Computed values

ordered W₀.₅Mo₀.₅N (No. 164), -2% isotropic strain within the (0001) plane; PET-OMat-S (machine-learned potential); strain energy Es: 18.08 meV per atom; mean in-plane stress (negative in compression): -14.73 GPa
antifluorite beryllium carbide, [111] axis strained uniaxially by -0.75%; PET-OMAD-S (machine-learned potential); strain energy Es: 0.520 meV per atom; uniaxial stress σ (positive in tension): -3.345 GPa
Cs2Sn2Cl3Br3 (P4mm), -0.8% biaxial strain in the (110) plane; PBEsol (remark: doubtful); strain energy Es: 0.552 meV per atom
In₃Ga₅N₄As₄ (No. 156), [11̄00] axis strained uniaxially by +1.5%; PET-MAD-S 1.6 (machine-learned potential); strain energy Es: 0.972 meV per atom; uniaxial stress σ (positive in tension): 1.127 GPa
InGa₃N₃As (No. 156), [0001] axis strained uniaxially by -1.2%; PET-OMAD-S (machine-learned potential); strain energy Es: 1.222 meV per atom; uniaxial stress σ (positive in tension): -2.265 GPa
ordered In₀.₅Sc₀.₅N (No. 115), +1% isotropic strain within the (001) plane; PBEsol; strain energy Es: 1.048 meV per atom; mean in-plane stress (negative in compression): 1.203 GPa
ordered Zr₀.₅Ti₀.₅O₂ (No. 7), -3.6% (010) biaxial strain, out-of-plane dimension fixed; LDA; strain energy Es: 48.18 meV per atom; mean in-plane stress (negative in compression): -21.72 GPa
WS2 (P63/mmc), -2% biaxial strain in the (0001) plane; PBE+D3(BJ); strain energy Es: 13.71 meV per atom; mean in-plane stress (negative in compression): -6.527 GPa
intermetallic Fe₅Co₃Ni₂ (No. 65), +2% (001) biaxial strain, out-of-plane dimension fixed; PBEsol (remark: doubtful); strain energy Es: 9.704 meV per atom
2H-silicon carbide, +2.4% isotropic strain within the (101̄0) plane; MEAM (force field); strain energy Es: 18.48 meV per atom; mean in-plane stress (negative in compression): 11.46 GPa
alpha-titanium (No. 194), +1.5% isotropic strain within the (0001) plane; MEAM (force field); strain energy Es: 4.463 meV per atom; mean in-plane stress (negative in compression): 2.624 GPa
intermetallic AgAu₂Sn (No. 25), [010] axis strained uniaxially by +3.6%; LDA (remark: doubtful: the k-mesh, or the interpolation on it, may be too coarse); strain energy Es: 3.793 meV per atom; uniaxial stress σ (positive in tension): 1.405 GPa
BaNCTeCl (No. 11), +1.2% isotropic strain within the (100) plane; PET-OMat-S (machine-learned potential); strain energy Es: 0.512 meV per atom; mean in-plane stress (negative in compression): 0.237 GPa
NaAgCl₂ (sodium silver chloride) (No. 123), +0.8% isotropic strain within the (110) plane; SevenNet-l3i5 (machine-learned potential); strain energy Es: 0.401 meV per atom; mean in-plane stress (negative in compression): 0.352 GPa
ordered CdS₀.₇₅Se₀.₂₅ (No. 38), [010] axis strained uniaxially by -1.5%; PBE; strain energy Es: 1.069 meV per atom; uniaxial stress σ (positive in tension): -0.735 GPa
Ga₃NO₃ (No. 176), +1% (0001) biaxial strain, out-of-plane dimension fixed; PBEsol; strain energy Es: 2.423 meV per atom; mean in-plane stress (negative in compression): 3.227 GPa
ordered Mg₀.₅Zn₀.₅Se (No. 156), [11̄00] axis strained uniaxially by +1%; PBE; strain energy Es: 0.395 meV per atom; uniaxial stress σ (positive in tension): 0.551 GPa
ordered Zr₀.₅Ti₀.₅Se₂ (No. 10), +1.5% isotropic strain within the (100) plane; LDA; strain energy Es: 4.155 meV per atom; mean in-plane stress (negative in compression): 2.016 GPa
barium iron tantalate (Ba₂FeTaO₆) (No. 123), strained +1.5% in shear between [001] and [110]; PET-OMat-S (machine-learned potential); strain energy Es: 0.960 meV per atom; shearing stress (τ): 1.464 GPa
HfSnS3O (Cm), +2.4% uniaxial strain along [010]; PET-OMat-S (machine-learned potential); strain energy Es: 4.099 meV per atom; uniaxial stress σ (positive in tension): 2.602 GPa
ordered GaP₀.₄As₀.₆ (No. 160), [112̄0] axis strained uniaxially by +2.25%; GFN1-xTB (tight binding); strain energy Es: 3.075 meV per atom; uniaxial stress σ (positive in tension): 1.849 GPa
WMoS3Se (Cm), -3% biaxial strain in the (100) plane, other dimensions held; PET-MAD-S 1.6+D3(BJ) (machine-learned potential); strain energy Es: 29.61 meV per atom; mean in-plane stress (negative in compression): -8.801 GPa
cupric fluoride (CuF₂) (No. 136), -2.4% isotropic strain within the (001) plane; MACE-MPA-0 (machine-learned potential); strain energy Es: 3.065 meV per atom; mean in-plane stress (negative in compression): -1.952 GPa
titania-II (No. 60), -1.5% isotropic strain within the (001) plane; Buckingham (force field); strain energy Es: 5.919 meV per atom; mean in-plane stress (negative in compression): -6.477 GPa
ordered W₀.₅Mo₀.₅Si₂ (No. 3), -3% isotropic strain within the (001) plane; r2SCAN (remark: doubtful: it includes the strain energy of another functional's geometry); strain energy Es: 46.42 meV per atom
GaAlO3 (R32), -2.4% biaxial strain in the (10-10) plane; MACE-MPA-0 (machine-learned potential); strain energy Es: 14.05 meV per atom; mean in-plane stress (negative in compression): -10.29 GPa
Zr2TlC (P63/mmc), -3% biaxial strain in the (11-20) plane; PBEsol (remark: doubtful); strain energy Es: 31.65 meV per atom
Sn₂GeSe₆ (No. 162), +1.2% isotropic strain within the (0001) plane; MACE-MPA-0+D3(BJ) (machine-learned potential); strain energy Es: 2.415 meV per atom; mean in-plane stress (negative in compression): 1.292 GPa
hexagonal boron nitride, uniaxial ε_[11̄00] = -3%, ε⊥ = 0; rev-vdW-DF2; strain energy Es: 23.42 meV per atom; uniaxial stress σ (positive in tension): -28.34 GPa
WZ indium(III) phosphide, +1% isotropic strain within the (0001) plane; Vashishta (force field); strain energy Es: 1.815 meV per atom; mean in-plane stress (negative in compression): 1.106 GPa
Zn2GeSiN4 (Pc), -3% biaxial strain in the (010) plane; PBEsol (remark: doubtful); strain energy Es: 25.41 meV per atom
Ga3AlO6 (Cm), +0.75% uniaxial strain along [001]; PBE; strain energy Es: 0.414 meV per atom; uniaxial stress σ (positive in tension): 1.728 GPa